First-principles data

## Y2Mo2C3 in C2/m
DFT-r2SCAN results
elastic stiffness constant C44: 103 GPa
elastic stiffness constant C55: 111 GPa
elastic stiffness constant C66: 112 GPa
elastic stiffness constant C15: 22.9 GPa
elastic stiffness constant C25: 3.1 GPa
elastic stiffness constant C35: 51.2 GPa

## tetragonal Cr2 Mn1 V3 in #123
DFT-r2SCAN results
ε′(633 nm): 14
absorptive part ε2 of the complex permittivity for 633 nm light: 22

## tetragonal Co4 Rh5 in #139
DFT-r2SCAN results
shortest Co–Co distance: 2.51 angstrom
shortest Rh–Rh distance: 2.58 angstrom

## Zr5In6 in Immm
DFT-r2SCAN results
Drude plasma frequency: 2.65 eV
rms electron group velocity at EF: 3.42 ×10⁵ m/s
ρλ: 25.7 ×10⁻¹⁶ Ω m²
lowest Drude plasma frequency: 1.90 eV
ħω_p (max): 3.28 eV
resistivity scaling figure of merit ρλ for the best axis: 16.5 ×10⁻¹⁶ Ω m²

## triclinic C30H24CoN8O10 in #2
r2SCAN+rVV10 results
elastic stiffness constant C44: 25.2 GPa
elastic stiffness constant C55: 21.1 GPa
elastic stiffness constant C66: 33.1 GPa
elastic stiffness constant C14: 17.3 GPa
elastic stiffness constant C15: -12.0 GPa
elastic stiffness constant C16: -11.6 GPa

## orthorhombic Pt6 Sc5 Ti1 in #71
DFT-r2SCAN results
shortest Ti–Pt distance: 2.66 angstrom
shortest Sc–Pt distance: 2.75 angstrom

## monoclinic Cl6 Co1 Mn1 Na1 in #15
r2SCAN+U results
me* (DOS): 8.7 m_0
electron effective density of states (Nc) at 300 K: 6.5e+20 per cm³
energy of the next same-spin conduction band above the lowest conduction band: 0.01 eV
separation between the spin-up and spin-down conduction band minima: 2.29 eV
effective mass of holes: 11 m_0
valence-band density-of-states effective mass: 5.3 m_0

## RbCON4H in P-1
DFT-r2SCAN results
elastic stiffness constant C45: -0.5 GPa
elastic stiffness constant C46: -0.1 GPa
elastic stiffness constant C56: -1.9 GPa

## tetragonal Ir1 Ru4 Sc5 in #123
DFT-r2SCAN results
ρ × λ (worst axis): 10.0 ×10⁻¹⁶ Ω m²

## tetragonal Pd1 Sb2 Sm1 in #129
DFT-r2SCAN results
spectral width of the hyperbolic regime: 0.00 eV
mean imaginary dielectric constant ε₂ due to interband transitions at wavelengths of 800 to 2500 nm: 38

## hexagonal Al3 Mg1 Zr5 in #193
DFT-r2SCAN results
Drude plasma frequency: 3.07 eV
rms electron group velocity at EF: 3.04 ×10⁵ m/s
ρλ: 16.8 ×10⁻¹⁶ Ω m²
lowest Drude plasma frequency: 2.14 eV
ħω_p (max): 4.36 eV
resistivity scaling figure of merit ρλ for the best axis: 8.55 ×10⁻¹⁶ Ω m²

## monoclinic O5 Pu1 Sb1 in #15
r2SCAN+U results
EFG Vzz (Sb): -17.4 ×10²¹ V/m²
Sb quadrupolar asymmetry parameter ηQ: 0.78
magnitude of e²qQ/h at the Sb site: 228 MHz
position of the highest-frequency peak in the antimony NQR spectrum: 62.7 MHz

## trigonal Mn2 O6 Rh1 in #162
r2SCAN+U+rVV10 results
compression modulus: 75 GPa

## monoclinic C1 Co1 Na5 O5 in #3
DFT-HSE06 results
largest magnitude of the magnetisation integrated over one Co-centred atomic sphere: 1.84 μB

## cubic Ir1 Mg1 Pt1 Sc1 in #216
DFT-r2SCAN results
ε2^inter(0.5 eV): 140
ε2^inter(0.75 eV): 86
ε2^inter(1 eV): 47
ε2^inter(1.25 eV): 28
ε2^inter(1.5 eV): 17
ε2^inter(2 eV): 11

## orthorhombic Li2 Mg1 S4 Sb1 in #74
DFT-r2SCAN results
EFG Vzz (Mg): 0.38 ×10²¹ V/m²
Mg quadrupolar asymmetry parameter ηQ: 0.25
magnitude of e²qQ/h at the Mg site: 1.84 MHz
position of the highest-frequency peak in the magnesium NQR spectrum: 0.545 MHz
EFG Vzz (Sb): -8.91 ×10²¹ V/m²
Sb quadrupolar asymmetry parameter ηQ: 0.33